formula & symmetry & functional & remark & ΔE$_f$ [eV/atom] & measured \\
\hline
UPdSb2 & P4/nmm & HSE06 & not the ground state; doubtful & -0.88 & - \\
WHf4C5 & R3m & PET-OMAD-S (machine-learned potential) & - & -0.16 & - \\
orthorhombic TiMg$_2$SiN$_4$ & Pmc2$_1$ & r²SCAN & - & -1.43 & - \\
rhombohedral CsCN & R3m & LDA & - & -0.29 & CsCN (Pm-3m): formation enthalpy -27 kcal/mol (298 K) \\